- amorphous InGaZnO4 with 6.9 OH per nm², reaction O-H* + O-Sn(NMe2)3* → (O)2Sn(NMe2)2* + HNMe2 (later ligand exchange; following O-H* + Sn(NMe2)4 → O-Sn(NMe2)3* + HNMe2; the grafted Sn is bonded to two O of the surface), 1.16 nm² cell: r2SCAN+rVV10 (remark: this method missed its lab check on barriers; one patch of a glass that a learned potential made; other bonds change too) backward barrier from the adsorbed products 0.07 eV, ΔE‡_overall, largest rise from any state to a subsequent one, desorption step included 2.60 eV